Simulation summary

Crystal; Symmetry; System; Theory; Mean radial shift ⟨Δr⟩ of the defect's first neighbours (negative if inward) [angstrom]; Largest displacement of a host atom [angstrom]
Al4BAs5; Cm; neutral Al vacancy (site 4 of 4), 30-atom cell; r2SCAN meta-GGA; -0.212; 0.246